Cs2CeU2Se6 (C2/m)
functional: r²SCAN+rVV10
nearest neighbours (U–Se): 2.89 Å
nearest neighbours (Ce–Se): 2.98 Å
nearest neighbours (Cs–Se): 3.60 Å

CuRh5Se8 (F-43m, #216)
functional: r²SCAN
nearest neighbours (Cu–Se): 2.39 Å
nearest neighbours (Rh–Se): 2.39 Å

K2TlCu2Cl6 (P-1, #2)
functional: r²SCAN+rVV10
nearest neighbours (Cu–Cl): 2.18 Å
nearest neighbours (Tl–Cl): 3.01 Å
nearest neighbours (K–Cl): 3.04 Å

HfCu3 (Pmmn)
functional: r²SCAN
nearest neighbours (Cu–Cu): 2.51 Å
nearest neighbours (Hf–Cu): 2.66 Å

BaCuPo2O7 (Ama2, #40)
functional: r²SCAN
nearest neighbours (Cu–O): 1.92 Å
nearest neighbours (Po–O): 1.98 Å
nearest neighbours (Ba–O): 2.82 Å

CaNiAl3 (P2_1/m, #11)
functional: r²SCAN
nearest neighbours (Ni–Al): 2.35 Å
nearest neighbours (Ca–Ni): 3.01 Å

Zr3Nb2Ge3 (P6_3/mcm, #193)
functional: r²SCAN
nearest neighbours (Nb–Nb): 2.72 Å
nearest neighbours (Zr–Ge): 2.73 Å

Ca3Ga2Al3 (P6_3/mmc, #194)
functional: r²SCAN
nearest neighbours (Ga–Al): 2.67 Å
nearest neighbours (Ca–Ga): 3.01 Å

La2Te5O13 (P-1, #2)
functional: r²SCAN+rVV10
nearest neighbours (Te–O): 1.86 Å
nearest neighbours (La–O): 2.34 Å

PmBiPa2O8 (Pmmm)
functional: r²SCAN
nearest neighbours (Pa–O): 2.30 Å
nearest neighbours (Pm–O): 2.42 Å
nearest neighbours (Bi–O): 2.43 Å

Na7In3Se8 (P-1, #2)
functional: r²SCAN+rVV10
nearest neighbours (In–Se): 2.53 Å
nearest neighbours (Na–Se): 2.83 Å

La4CoC (P2/m)
functional: r²SCAN+rVV10
nearest neighbours (La–C): 2.48 Å
nearest neighbours (La–Co): 2.54 Å

YPu3Te4 (Cmmm)
functional: r²SCAN+rVV10
nearest neighbours (Y–Te): 3.09 Å
nearest neighbours (Pu–Te): 3.13 Å

SrMgAg (P-62m, #189)
functional: r²SCAN
nearest neighbours (Mg–Ag): 2.94 Å
nearest neighbours (Sr–Ag): 3.31 Å

BaInSb (Pnma, #62)
functional: r²SCAN+rVV10
nearest neighbours (In–Sb): 2.90 Å
nearest neighbours (Ba–Sb): 3.42 Å

Sr4Rh3C5 (C2/m, #12)
functional: r²SCAN
nearest neighbours (C–C): 1.28 Å
nearest neighbours (Rh–C): 1.97 Å
nearest neighbours (Sr–C): 2.74 Å

Cu2ZnZrS4 (I-42m)
functional: r²SCAN
nearest neighbours (Cu–S): 2.31 Å
nearest neighbours (Zn–S): 2.34 Å
nearest neighbours (Zr–S): 2.44 Å

Y3PtAgAuIn3 (P-6, #174)
functional: r²SCAN
nearest neighbours (Ag–In): 2.81 Å
nearest neighbours (Au–In): 2.90 Å
nearest neighbours (Pt–In): 2.91 Å
nearest neighbours (Y–Pt): 2.98 Å

CoZnAs (P4/nmm, #129)
functional: r²SCAN
nearest neighbours (Co–As): 2.41 Å
nearest neighbours (Zn–As): 2.48 Å

AuInGa3 (P21/m)
functional: r²SCAN
nearest neighbours (Au–Ga): 2.63 Å
nearest neighbours (In–Ga): 2.94 Å

Y2NiGe4 (Amm2, #38)
functional: r²SCAN
nearest neighbours (Ni–Ge): 2.31 Å
nearest neighbours (Ge–Ge): 2.53 Å
nearest neighbours (Y–Ge): 3.00 Å

Ti2Fe (Cmcm, #63)
functional: r²SCAN
nearest neighbours (Ti–Fe): 2.48 Å

YTiIr (P4/nmm, #129)
functional: r²SCAN
nearest neighbours (Ti–Ir): 2.55 Å
nearest neighbours (Y–Ir): 2.92 Å

ordered Sr0.2Ca0.8S (C2/m, #12)
functional: r²SCAN
nearest neighbours (Ca–S): 2.82 Å
nearest neighbours (Sr–S): 2.94 Å